Simulation summary

freestanding (010)-oriented nonpolar Pbcn Hf$_{0.5}$Zr$_{0.5}$O$_{2}$ thin film with a thickness of 8 cation layers, 4.9 x 5.7 x 5.2 Å reference cell for hkl, interleaved Hf and Zr planes, uncovered surfaces / r2SCAN+rVV10 (remark: not checked against measurements) / surface stress f$_{xx}$ (x along the 4.95 Å cell edge, tensile > 0) 1.05 N/m / surface stress σ$_{s}$ perpendicular to the 4.95 Å cell vector (negative if compressive) 3.25 N/m / absolute value of the shear surface stress τ$_{xy}$ with x parallel to the 4.95 Å lattice vector 4.77 N/m